Simulation summary

We ran r²SCAN+U on BaMn(SeO₄)₂ (space group #148) and found that its mean Mn spin magnetic moment including the spin polarization it induces is 5 μ_B. When Sc₆RuGe₂ (space group #189) is calculated with r2SCAN, the mean Ru spin magnetic moment including the spin polarization it induces is 0.07 μ_B. We ran r²SCAN+U on LiCoGaF₆ (space group #102) and found that its mean Co spin magnetic moment including the spin polarization it induces is 3 μ_B. We ran r2SCAN on Pd7Pt2 (space group P-31m) and found that its mean Pt spin magnetic moment including the spin polarization it induces is 0.43 μ_B. We ran r²SCAN+U on Cs₃CrF₇ (space group #55) and found that its mean Cr spin magnetic moment including the spin polarization it induces is 2 μ_B. When ZrFeAl₄ (space group #51) is calculated with r2SCAN (remark: With all its spins parallel, the crystal lies 16 meV per spin above this order in r2SCAN, which is far less than in the model. So its spins don't follow the model, and none of these values can be relied on), the mean Fe spin magnetic moment including the spin polarization it induces is 0.63 μ_B. We ran r2SCAN on KLiCoO₃ (space group #63) and found that its mean Co spin magnetic moment including the spin polarization it induces is 2.9 μ_B. When DyFe₂Si₂ (space group #139) is calculated with r2SCAN, the mean Fe spin magnetic moment including the spin polarization it induces is 2.5 μ_B. When CaMnO₂ (space group #59) is calculated with r²SCAN+U, the mean Mn spin magnetic moment including the spin polarization it induces is 5 μ_B. When SnVTe₄ (space group #12) is calculated with r2SCAN, the mean V spin magnetic moment including the spin polarization it induces is 1.61 μ_B. We ran r²SCAN+U on Ca2CrNbO6 (space group P21/c) and found that its mean Cr spin magnetic moment including the spin polarization it induces is 3 μ_B. When Rb₂Mn₂C₁₂O₁₂·2H₂O (space group #14) is calculated with r²SCAN+rVV10, the mean Mn spin magnetic moment including the spin polarization it induces is 5 μ_B. When SnNb(PO₄)₂ (space group #12) is calculated with r2SCAN, the mean Nb spin magnetic moment including the spin polarization it induces is 1 μ_B. When fairfieldite (Ca₂Mn(PO₄)₂·2H₂O) is calculated with r²SCAN+U, the mean Mn spin magnetic moment including the spin polarization it induces is 5 μ_B. When PbCrReO6 (space group P312) is calculated with r²SCAN+U, the mean Cr spin magnetic moment including the spin polarization it induces is 3 μ_B. When K₆FeBr₈ (space group #139) is calculated with r²SCAN+U+rVV10, the mean Fe spin magnetic moment including the spin polarization it induces is 4 μ_B. We ran r2SCAN on B20 CrSi and found that its mean Cr spin magnetic moment including the spin polarization it induces is 1.64 μ_B. When KRaGdWO₆ (space group #216) is calculated with r2SCAN, the mean Gd spin magnetic moment including the spin polarization it induces is 7 μ_B. We ran r2SCAN on MnCr2IrO8 (space group Cmmm) and found that its mean Mn spin magnetic moment including the spin polarization it induces is 2.72 μ_B and its mean Cr spin magnetic moment including the spin polarization it induces is 1.64 μ_B. When Ag₂NiGeS₄ (space group #1) is calculated with r2SCAN, the mean Ni spin magnetic moment including the spin polarization it induces is 2 μ_B. We ran r²SCAN+rVV10 on Bi₄VTe₇ (space group #164) and found that its mean V spin magnetic moment including the spin polarization it induces is 3 μ_B. When CaCu₃Fe₂Sb₂O₁₂ (space group #201) is calculated with r2SCAN, the mean Cu spin magnetic moment including the spin polarization it induces is 0.90 μ_B and the mean Fe spin magnetic moment including the spin polarization it induces is 4.83 μ_B. We ran r2SCAN on Sr₂MgRhO₆ (space group #87) and found that its mean Rh spin magnetic moment including the spin polarization it induces is 2.81 μ_B. We ran r²SCAN+U on NaEuGdH₆ (space group #143) and found that its mean Eu spin magnetic moment including the spin polarization it induces is 6.99 μ_B and its mean Gd spin magnetic moment including the spin polarization it induces is 7 μ_B. We ran r²SCAN+rVV10 on FeCH3PO3·H2O (space group P21) and found that its mean Fe spin magnetic moment including the spin polarization it induces is 4 μ_B. We ran r²SCAN+U+rVV10 on Rb2MnCl6 (space group Fm-3m) and found that its mean Mn spin magnetic moment including the spin polarization it induces is 3 μ_B. We ran r2SCAN on LiMgIrO₄ (space group #74) and found that its mean Ir spin magnetic moment including the spin polarization it induces is 2 μ_B. We ran r²SCAN+U on Ca₂TiMoO₆ (space group #14) and found that its mean Mo spin magnetic moment including the spin polarization it induces is 2 μ_B. We ran r2SCAN on CsRb3Os2O8 (space group P-3m1) and found that its mean Os spin magnetic moment including the spin polarization it induces is 2 μ_B. When Ac2Mn2O3Se2 (space group I4/mmm) is calculated with r2SCAN, the mean Mn spin magnetic moment including the spin polarization it induces is 5 μ_B. We ran r²SCAN+U+rVV10 on Fe(N2H5)2(SO4)2 (space group P-1) and found that its mean Fe spin magnetic moment including the spin polarization it induces is 4 μ_B. When Eu(SH)Br (space group #186) is calculated with r²SCAN+U, the mean Eu spin magnetic moment including the spin polarization it induces is 6.98 μ_B.